Computed values

formula & system & functional & remark & result \\
\hline
gaseous SbOCl2⁻ & singlet, anion of: dichlorooxoantimony & ωB97X-D3(BJ) & - & ZPVE 0.120 eV \\
gaseous Rh(hfac)(C2H4)2⁺ & doublet, cation of: bis(ethylene)(hexafluoroacetylacetonato)rhodium & ωB97X-D3(BJ) & - & ZPVE 4.874 eV \\
gaseous Ga(NCO)2 & name: bis(isocyanato)gallium & ωB97X-D3(BJ) & - & ZPVE 0.722 eV; harmonic wavenumber of the lowest-frequency vibration 40 cm⁻¹; highest ν_harm 2344 cm⁻¹ \\
gaseous SnFBr2⁺ & singlet, cation of: dibromofluorotin & ωB97X-D3(BJ) & - & ZPVE 0.104 eV \\
gaseous WOCl4(NCMe) & name: (acetonitrile)tetrachlorooxotungsten & ωB97X-D3(BJ) & - & ZPVE 1.536 eV \\
gaseous Cu(OMe)⁺ & doublet, cation of: methoxocopper & ωB97X-D3(BJ) & - & ZPVE 1.049 eV; harmonic wavenumber of the lowest-frequency vibration 65 cm⁻¹; highest ν_harm 3164 cm⁻¹ \\
gaseous GeH2Ph & name: dihydrido(phenyl)germanium & ωB97X-D3(BJ) & - & ZPVE 2.882 eV \\
gaseous CF2ClBr⁺ & doublet, cation of: bromochlorodifluoromethane & ωB97X-D3(BJ) & - & ZPVE 0.343 eV; harmonic wavenumber of the lowest-frequency vibration 196 cm⁻¹; highest ν_harm 1361 cm⁻¹ \\
gaseous ZrHCl2⁻ & triplet, anion of: dichlorohydridozirconium & ωB97X-D3(BJ) & a ground state's spin is unsure & ZPVE 0.153 eV \\
gaseous Ru(CO)3(NH3)⁺ & doublet, cation of: amminetricarbonylruthenium & ωB97X-D3(BJ) & - & ZPVE 1.766 eV \\
gaseous CuCp(OH2)⁺ & doublet, rearranged, cation of: aqua(cyclopentadienyl)copper & ωB97X-D3(BJ) & - & ZPVE 2.890 eV \\
gaseous NH2Cl⁻ & doublet, in loosely held pieces, anion of: chloroamine & ωB97X-D3(BJ) & - & ZPVE 0.568 eV \\